Computed values

Calculations on TiMoN2 in Pmm2 with rSCAN yield a cell volume per atom of 9.8 Å³/atom.
Calculations on cesium dihydrogen arsenate in P21 with PBE+D3(BJ) yield a directionally averaged hole effective mass (harmonic mean) of 5.873 m₀.